{"formula": "MgSn5", "sg": "P-62m", "case": "(10-10) surface, 9.8 Å film", "xc": "DFT (r2SCAN)", "work function [eV]": 3.94}
{"formula": "Cu1 Ga1 Pt4", "sg": "C2/m", "case": "(100) facet, 16.5 Å film", "xc": "vdW-DF2", "work function [eV]": 5.51}